HSE06 on r²SCAN+rVV10 geometries predicts that an isolated slab with 6 metal-atom layers built from bulk P21/c HfO2 in the (001) orientation (each face with 2 extra O in peroxide form per 26 Å² surface cell) (remark: this method missed its lab check; the k-mesh can miss a band edge) has an average bulk-referenced IP of the two surfaces of 9.71 eV.
HSE06 on r²SCAN+rVV10 geometries gives a free-standing (010) film of 3 cation layers cut from monoclinic (P21/c) ZrO2 (bare) (remark: this method missed its lab check; it may have no barrier to the lower form; only metastable; the k-mesh can miss a band edge) an average bulk-referenced IP of the two surfaces of 8.92 eV.
one-shot HSE06 on r²SCAN+rVV10 orbitals and geometries gives a free-standing (001) film of 3 cation layers cut from tetragonal (P42/nmc) Hf0.5Zr0.5O2 (indexed on a 3.6 × 3.6 × 5.2 Å cell, Hf and Zr in alternate planes, bare) (remark: not checked against measurements; the k-mesh can miss a band edge) an average ionization potential of the two surfaces of 8.39 eV, an electron affinity E_vac − E_C (avg. of both sides) of 3.01 eV and a calculated E_gap (counting any surface states) of 5.38 eV.